DFT results

Ta2Nb4Mo (P-1) by r2SCAN meta-GGA → free-carrier plasma energy without interband screening 6.78 eV, minimum principal-axis bare plasma energy ħω_p,min 6.65 eV, lowest-energy plasmon 10.43 eV, LSPR quality factor −ε′/ε″ (λ = 633 nm) 0.16, αs (opaque sample) 31 %, VLT (10 nm film) 21 %
Ni5SnS2 (I4/mmm) by r²SCAN+rVV10 → free-carrier plasma energy without interband screening 3.11 eV, minimum principal-axis bare plasma energy ħω_p,min 0.72 eV, lowest-energy plasmon 10.40 eV, LSPR quality factor −ε′/ε″ (λ = 633 nm) 0.27, αs (opaque sample) 41 %, VLT (10 nm film) 26 %
Zr8C5 (R-3m) by r2SCAN meta-GGA → free-carrier plasma energy without interband screening 2.16 eV, minimum principal-axis bare plasma energy ħω_p,min 2.00 eV, lowest-energy plasmon 16.64 eV, αs (opaque sample) 51 %, VLT (10 nm film) 37 %, spectral width of the indefinite-permittivity range 0.00 eV
Y3Se2S2 (C2/m) by r²SCAN+rVV10 → free-carrier plasma energy without interband screening 3.23 eV, minimum principal-axis bare plasma energy ħω_p,min 2.63 eV, lowest-energy plasmon 1.59 eV, energy width of the transparent range above the plasmon 1.45 eV, αs (opaque sample) 68 %, VLT (10 nm film) 90 %
NbWMo (I4mm) by r2SCAN meta-GGA → free-carrier plasma energy without interband screening 7.02 eV, minimum principal-axis bare plasma energy ħω_p,min 6.47 eV, lowest-energy plasmon 14.78 eV, LSPR quality factor −ε′/ε″ (λ = 633 nm) 0.07, αs (opaque sample) 35 %, VLT (10 nm film) 18 %
NbPt9Zn2 (P4/mmm) by r2SCAN meta-GGA → free-carrier plasma energy without interband screening 4.08 eV, minimum principal-axis bare plasma energy ħω_p,min 3.52 eV, αs (opaque sample) 37 %, VLT (10 nm film) 10 %, spectral width of the indefinite-permittivity range 0.00 eV, mean imaginary dielectric constant ε₂ due to interband transitions at wavelengths of 800 to 2500 nm 39
Hf3ZrN (Pm-3m) by r2SCAN meta-GGA → free-carrier plasma energy without interband screening 4.28 eV, lowest-energy plasmon 12.39 eV, LSPR quality factor −ε′/ε″ (λ = 633 nm) 0.08, αs (opaque sample) 44 %, VLT (10 nm film) 28 %, mean imaginary dielectric constant ε₂ due to interband transitions at wavelengths of 800 to 2500 nm 30
SrLaSn (P63/mmc) by r2SCAN meta-GGA → free-carrier plasma energy without interband screening 3.28 eV, minimum principal-axis bare plasma energy ħω_p,min 2.67 eV, lowest-energy plasmon 8.95 eV, αs (opaque sample) 52 %, VLT (10 nm film) 24 %, spectral width of the indefinite-permittivity range 0.00 eV
Ir6Ga3Sn2B2 (P-62m) by r2SCAN meta-GGA → free-carrier plasma energy without interband screening 3.84 eV, minimum principal-axis bare plasma energy ħω_p,min 3.18 eV, lowest-energy plasmon 1.53 eV, energy width of the transparent range above the plasmon 0.00 eV, LSPR quality factor −ε′/ε″ (λ = 633 nm) 0.02, αs (opaque sample) 45 %
Y4Cu2ZnAl (R-3m) by r2SCAN meta-GGA → free-carrier plasma energy without interband screening 3.29 eV, lowest-energy plasmon 12.49 eV, αs (opaque sample) 48 %, VLT (10 nm film) 34 %, spectral width of the indefinite-permittivity range 0.00 eV, mean imaginary dielectric constant ε₂ due to interband transitions at wavelengths of 800 to 2500 nm 21
Hf2AgN (Cmcm) by r2SCAN meta-GGA → free-carrier plasma energy without interband screening 3.21 eV, minimum principal-axis bare plasma energy ħω_p,min 2.40 eV, lowest-energy plasmon 15.07 eV, LSPR quality factor −ε′/ε″ (λ = 633 nm) 0.09, αs (opaque sample) 44 %, VLT (10 nm film) 25 %
BaHfCuAs3 (Cmcm) by r2SCAN meta-GGA → free-carrier plasma energy without interband screening 2.03 eV, minimum principal-axis bare plasma energy ħω_p,min 0.84 eV, lowest-energy plasmon 13.15 eV, αs (opaque sample) 59 %, VLT (10 nm film) 43 %, spectral width of the indefinite-permittivity range 0.03 eV